Q: What does r2SCAN give for RbB5C (space group Pmc21)?
A: The V/N is 10.4 Å^3/atom.

Task: estimate the r2SCAN result for Y3CSb (space group Pm-3m).
Answer: V/N 23.1 Å^3/atom

Task: estimate the PBE result for Li2Sr2As2Te (space group R-3m).
Answer: V/N 26.4 Å^3/atom

Task: estimate the r2SCAN result for CsKSc2O4 (space group Pm).
Answer: V/N 15.0 Å^3/atom